Calculated properties

We ran hybrid DFT (HSE06) on a defect pair of Fe replacing Ga and a F interstitial defect (Fe_Ga–F_i) in wurtzite GaN (charge -1, spin 5/2, about Cs symmetry, nucleus: F with 1 Fe at 1.95 Å and 2 Ga at 1.99 Å, part of the defect, 1.95 Å from the atom with the most spin) (remark: in a test radical the isotropic part was over 25% off the all-electron value) and found that its Fermi contact hyperfine constant for ¹⁹F is 71.8 MHz and its anisotropic hf coupling A_aniso of ¹⁹F (A∥ = A_iso + 2A_aniso) is 27.9 MHz. When a defect pair of F replacing O and La replacing Zr (F_O–La_Zr) in HfZrO4 (No. 7) (polar orthorhombic phase, Hf and Zr in alternate (001) planes, charge -1, spin 1/2, on the O site with 1 Hf and 2 Zr at a mean 2.11 Å, about C1 symmetry, nucleus: F with 1 Zr at 2.17 Å, 1 Hf at 2.18 Å and 1 La at 2.45 Å, part of the defect, 2.17 Å from the atom with the most spin) is calculated with DD-PBE0 on HSE06 geometries (remark: this charge is never the stable one), the Fermi contact hyperfine constant for ¹⁹F is -4.82 MHz, the anisotropic hf coupling A_aniso of ¹⁹F (A∥ = A_iso + 2A_aniso) is 10.6 MHz and the N↑ − N↓ in the atom's Voronoi cell is 0.021 electrons. We ran hybrid DFT (HSE06) on F on C's site next to vanadium (V, which isn't a vacancy) on Si's site in 4H-SiC (P63mc) (4H polytype, charge +1, spin 3/2, on the hexagonal site of C and the quasi-cubic site of Si, about C1 symmetry, nucleus: F with 2 Si at 1.91 Å and 1 V at 2.05 Å, part of the defect, 2.05 Å from the atom with the most spin) (remark: this charge is never the stable one; a state with opposed spins is lower; the ground state is unsure; in a test radical the isotropic part was over 25% off the all-electron value) and found that its Fermi contact hyperfine constant for ¹⁹F is 317 MHz and its anisotropic hf coupling A_aniso of ¹⁹F (A∥ = A_iso + 2A_aniso) is 25.9 MHz. We ran PBEsol on HSE06 geometries on Ca on Al's site next to F on O's site in α-Al2O3 (R-3c) (charge +1, spin 1/2, about C1 symmetry, nucleus: F with 2 Al at 1.83 to 1.99 Å and 1 Ca at 2.10 Å, part of the defect, 5.73 Å from the atom with the most spin) (remark: in a test radical the isotropic part was over 25% off the all-electron value) and found that its Fermi contact hyperfine constant for ¹⁹F is -0.96 MHz and its anisotropic hf coupling A_aniso of ¹⁹F (A∥ = A_iso + 2A_aniso) is 0.75 MHz. When Ag on Zn's site next to F on O's site in wurtzite ZnO (P63mc) (charge +1, spin 1/2, about Cs symmetry, nucleus: F with 3 Zn at 2.08 to 2.11 Å, part of the defect, 2.58 Å from the atom with the most spin) is calculated with hybrid DFT (HSE06) (remark: in a test radical the isotropic part was over 25% off the all-electron value), the Fermi contact hyperfine constant for ¹⁹F is -15.4 MHz and the anisotropic hf coupling A_aniso of ¹⁹F (A∥ = A_iso + 2A_aniso) is 2.36 MHz.